First-principles data

## SiH2CH3_ad on the CoSi(100) facet terminated by both Co and Si in the presence of 20.5 preadsorbed cobalt atoms per nm², periodic surface cell of 1.17 square nanometres
rev-vdW-DF2 results
remark: this method missed its lab check on clean surfaces; an adsorbed state may be short-lived
formation energy (against CH4(g), SiH4(g) and H2(g)): -2.00 eV
change in adsorption energy from the clean surface (positive if weaker): -0.98 eV

## amorphous In-Ga-Zn oxide (In:Ga:Zn = 2:3:1), In atom (with a share of the trapped electrons; neighbours O at 2.08, 2.16, 2.16 and 2.51 Å; nearest metal Ga at 2.71 Å; 1.9 Å from the defect) at an O vacancy (charge 0; the missing O was bonded to 2 In and 2 Ga; nearest metals In at 1.9 Å, Ga at 1.9 Å, Ga at 2.4 Å, In at 2.4 Å and In at 3.6 Å)
r²SCAN results
remark: such values missed their lab check, which had only other elements; a learned potential made the glass
quadrupole coupling C_Q of ¹¹⁵In: -193 MHz
field-gradient asymmetry η: 0.55